First-principles data

PET-OMAD-S (machine-learned potential) gives half-Heusler GaPtTa a longitudinal wave speed cL in a polycrystal of 4.451 km s⁻¹, a polycrystalline transverse sound velocity of 2.205 km s⁻¹ and a ΘD (elastic) of 281.3 K. SCAN+rVV10 gives CuHf4Li (space group Cmmm) a density of states within about 0.2 eV of the Fermi energy of 0.555 states/eV per atom.